Simulation summary

[r2SCAN+DMFT at 600 K] orthorhombic YTi2O5 (Pmn21): DMFT fractional weight of one magnetic ion species in the states at the poorer gap edge = 34 %
[DFT-r2SCAN] SrZrF6 (Cmme), (110) surface: IP = 8.96 eV
[DFT-r2SCAN] Mn3Pt (P63/mmc), (20-21) surface: surface energy per unit area = 1.61 J/m²
[DFT-r2SCAN] Mn2TiGa (P4/mmm): shear modulus = 74 GPa, modulus of elasticity in tension = 180 GPa